Calculated properties

We ran LAK on r²SCAN geometries on an H atom (of a hydroxyl; nearest O at 0.968 and 2.64 Å; its O has Ga at 2.03 Å (which has 5 O), In at 2.26 Å (6 O), Zn at 2.38 Å (5 O)) at interstitial H (charge +1; as a hydroxyl; nearest metals Ga at 2.5 Å, Zn at 2.7 Å, Zn at 2.7 Å, In at 2.8 Å and Zn at 2.8 Å) in amorphous InGaZnO4 quenched at 3 K/ps (remark: such values missed their lab check, which had only other elements; a learned potential made the glass) and found that its ²H QCC (C_Q) is 0.300 MHz and its asymmetry parameter of the nuclear quadrupole interaction is 0.03.